Simulation summary

- a-Se61Ge26S13: r2SCAN+rVV10 (remark: a learned potential made the glass) density d 3.89 g/cm^3
- a-SiO2-P2O5 (molar ratio 87.6:12.4): r2SCAN with HSE06's shift (remark: a learned potential made the glass) computed Eg (Tauc) 7.889 eV, index of refraction at 633 nm 1.479